When AgAlTe$_2$ in I-42d is calculated with DFT-r2SCAN, the lattice thermal conductivity in its best direction at 300 K by the Boltzmann equation in r2SCAN is 1.65 W/(m K) and the rise in the lattice thermal conductivity in r2SCAN at 300 K with one isotope of each element is 0.35 %. When stannite Cu$_2$HgGeTe$_4$ is calculated with DFT-r2SCAN, the net magnetic moment is 0.00 μB/atom. When LaMoN$_3$ in C2/c is calculated with DFT-HSE06, the calculated band gap is 3.20 eV. We ran r2SCAN, of the electrons alone, at long wavelengths on RbNbO(P2O7) in P21/c and found that its birefringence is 0.092 and its refractive index is 1.651. When BaSrAuSi$_3$ in Cmme is calculated with DFT-r2SCAN, the density is 5.63 g/cm³, the cohesive energy is 4.22 eV/atom and the states at Fermi level is 0.146 per eV per atom. We ran DFT-r2SCAN on TiW$_7$ in P4/mmm and found that its ratio of the second-greatest to the greatest of the three principal plasma energies is 0.96, its share of sunlight that a flat surface absorbs is 37 %, its transmittance of daylight through a film 10 nm thick is 19 %, its plasmonic quality −ε1/ε2 at 633 nm is 0.08, its reflectance at 633 nm is 59 % and its contrast of the reflectance between polarisations at 633 nm is 1 points. When a (20-21)-oriented CoRu$_3$ surface in P6$_3$/mmc (spin-unpolarized) is calculated with DFT (LDA), the surface energy is 3.39 J/m2. We ran DFT-HSE06 on LiLa$_4$AlO$_8$ in Cmmm and found that its formation energy is -3.30 eV/atom. When the (201) surface of Ni3Pt2B2 in C2/m (no spin) is calculated with DFT-r2SCAN, the surface energy is 1.85 J/m2. When Ta$_2$NbO$_7$F in Cmmm is calculated with DFT-r2SCAN, the density is 7.33 g/cm³, the energy above competing phases is 11 meV/atom and the cohesive energy is 7.01 eV/atom. We ran r2SCANh on rock-salt YN in Fm-3m and found that its formation energy is -1.97 eV/atom. As measured, it has a formation enthalpy of -71 kcal/mol (298 K). When K$_2$Cd$_3$SnP$_4$ in Cm is calculated with HSEsol, the formation energy is -0.31 eV/atom. We ran Boltzmann equation in r2SCAN+U on SrMgFe(PO4)2 in P-1 and found that its share of the lattice thermal conductivity that is tunnelling between modes at 300 K by the Boltzmann equation in r2SCAN+U is 38.38 % and its mean width of the phonons, as a share of their frequency, at 300 K by the Boltzmann equation in r2SCAN+U is 5.99 %. We ran an optimally tuned hybrid (PBE-based) on NaAlO$_2$ in Pna2$_1$ and found that its calculated excess of the least direct gap over the band gap, by the optimally tuned hybrid is 0.06 eV, its tuned share of exact exchange at short range is 37.2 % and its spread of the Wannier function that it's tuned on is 0.89 Å². We ran r2SCANh on Li2Mg3Si2 in R3m and found that its calculated least direct gap is 1.36 eV, its density is 1.86 g/cm³ and its energy above competing phases is 10 meV/atom. We ran r2SCANh on CaCd$_3$O$_4$ in Cmmm and found that its electronic permittivity is 4.65, its lowest optical vibration at Γ is 104 cm⁻¹ and its highest vibration at Γ, with the longitudinal shift is 511 cm⁻¹.